Computed values

When a parallel-plate capacitor of wurtzite-type Al0.67Sc0.33N(0001) with both Mo(110) plates grounded (8 cation planes thick, ordered alloy with zigzag chains of the rarer cation, bcc Mo strained to fit the film, single domain, with Y in place of all the outermost cations at its top interface, polarized toward the top interface, at the interface that the polarization points toward) is calculated with r2SCAN+rVV10 (remark: not checked against measurements; an interface reacted), the area-normalised count of contacts from film nitrogen to electrode molybdenum is 7.2 per nm², the closest N(film)···Mo(electrode) contact is 2.09 Å, the average N(film)–Mo(electrode) contact distance is 2.14 Å, the area-normalised count of contacts from film yttrium to electrode molybdenum is 42.2 per nm², the closest Y(film)···Mo(electrode) contact is 2.97 Å and the average Y(film)–Mo(electrode) contact distance is 3.56 Å.